First-principles data

compound, system, theory, remark, A_iso(⁶⁹Ga) [MHz], ⁶⁹Ga hyperfine tensor eigenvalue closest to zero [MHz], principal value of A(⁶⁹Ga) with the second-largest magnitude [MHz], principal value of A(⁶⁹Ga) with the largest magnitude [MHz]
amorphous InGaZnO4 of low density (4.75 g/cm³), "Ga atom (neighbours O at 1.81, 1.82 and 1.84 Å; nearest metal In at 3.03 Å; 2.0 Å from the defect) at an O vacancy (charge +1; the missing O was bonded to 2 In and 1 Ga; nearest metals In at 1.8 Å, Ga at 2.0 Å, Zn at 3.0 Å, In at 3.1 Å and Ga at 3.4 Å)", LAK on r2SCAN geometries, not checked against measurements; a learned potential made the glass; the isotropic part lacks core polarization; this form is never the stable one in HSE06, 724, 668, 669, 835
amorphous Ga₂O₃ (a-Ga₂O₃), "Ga atom (neighbours O at 1.81, 1.87, 1.90, 1.97 and 2.21 Å; nearest metal Ga at 2.81 Å; 4.44 Å from the defect) at an O vacancy (charge +1; the missing O was bonded to 3 Ga; nearest metals Ga at 1.7 Å, Ga at 2.3 Å, Ga at 3.1 Å, Ga at 3.3 Å and Ga at 3.6 Å)", LAK on r2SCAN geometries, not checked against measurements; a learned potential made the glass; the isotropic part lacks core polarization; this form is never the stable one in HSE06, 51.5, 50.4, 51.4, 52.7